beryllium titanate (Pmc21)
functional: r2SCAN, for one domain at 0 K
magnitude of d33 along [001]: 3.8 pC/N

Zn2ScSbO6 (R3)
functional: r2SCAN, for one domain at 0 K
magnitude of d33 along [001]: 1.4 pC/N

SrCa2PN (Cc)
functional: r2SCAN, for one domain at 0 K
magnitude of d33 along [001]: 22.1 pC/N

LiLaTa2O7 (I-4m2)
functional: r2SCAN, for one domain at 0 K
magnitude of d33 along [001]: 0.0 pC/N

Zr3GeO8 (P-43m)
functional: r2SCAN, for one domain at 0 K
magnitude of d33 along [001]: 0.0 pC/N

LaYO2Se (P3m1)
functional: r2SCAN, for one domain at 0 K
magnitude of d33 along [001]: 1.1 pC/N

RbNaSiO3 (Pna21)
functional: r2SCAN, for one domain at 0 K
magnitude of d33 along [001]: 6.1 pC/N

Rb3Nb3O6(BO3)2 (P31m)
functional: r2SCAN, for one domain at 0 K
magnitude of d33 along [001]: 35.9 pC/N